Ba2TiSnO6 [P4/mmm, No. 123] by DFT (PBEsol) -> mean atomic volume 13.4 A^3/atom